At the r2SCAN level, TiCuGe₂ (titanium copper germanide) [P4/nmm] shows a reflectance (450 nm) of 52 %, a reflectance (550 nm) of 58 %, a reflectance (633 nm) of 55 % and a reflectance (650 nm) of 55 %. According to r2SCAN, the Ni-Rh-Cu compound NiRhCu₂ [P4mm] has a reflectance (450 nm) of 63 %, a reflectance (550 nm) of 70 %, a reflectance (633 nm) of 72 % and a reflectance (650 nm) of 72 %. According to r2SCAN, the Ti-Nb compound TiNb₇ [I4/mmm] has a reflectance (450 nm) of 55 %, a reflectance (550 nm) of 52 %, a reflectance (633 nm) of 54 % and a reflectance (650 nm) of 56 %. According to r2SCAN, the Ba-Hf-Au-Ga compound BaHfAu₂Ga₂ [P6̄m2] has a reflectance (450 nm) of 46 %, a reflectance (550 nm) of 44 %, a reflectance (633 nm) of 48 % and a reflectance (650 nm) of 50 %. According to r2SCAN, ZrIrP (zirconium iridium phosphide) [Pnma] has a reflectance (450 nm) of 49 %, a reflectance (550 nm) of 53 %, a reflectance (633 nm) of 56 % and a reflectance (650 nm) of 57 %. According to r2SCAN, the Ba-Au-Ga compound BaAuGa₂ [Cmcm] has a reflectance (450 nm) of 47 %, a reflectance (550 nm) of 48 %, a reflectance (633 nm) of 51 % and a reflectance (650 nm) of 52 %. According to r2SCAN, the V-W-Cr compound VWCr [I4mm] has a reflectance (450 nm) of 59 %, a reflectance (550 nm) of 58 %, a reflectance (633 nm) of 57 % and a reflectance (650 nm) of 57 %. According to r2SCAN, La₅Ni₂As (lanthanum nickel arsenide) [I4/mcm] has a reflectance (450 nm) of 49 %, a reflectance (550 nm) of 53 %, a reflectance (633 nm) of 55 % and a reflectance (650 nm) of 55 %. At the r2SCAN level, the Sc-Ru-Ag compound Sc₆Ru₅Ag [Immm] shows a reflectance (450 nm) of 39 %, a reflectance (550 nm) of 45 %, a reflectance (633 nm) of 47 % and a reflectance (650 nm) of 47 %. At the r2SCAN level, Y₂Zn₁₆Si (yttrium zinc silicide) [R3m] shows a reflectance (450 nm) of 67 %, a reflectance (550 nm) of 63 %, a reflectance (633 nm) of 60 % and a reflectance (650 nm) of 60 %. At the r2SCAN level, the Mo-Fe-Ni-Rh compound MoFeNiRh [I4̄m2] shows a reflectance (450 nm) of 64 %, a reflectance (550 nm) of 61 %, a reflectance (633 nm) of 62 % and a reflectance (650 nm) of 63 %. According to r2SCAN+rVV10, the Ba-Zn-Sn-Bi compound BaZn₂SnBi [P4/nmm] has a reflectance (450 nm) of 56 %, a reflectance (550 nm) of 58 %, a reflectance (633 nm) of 57 % and a reflectance (650 nm) of 57 %.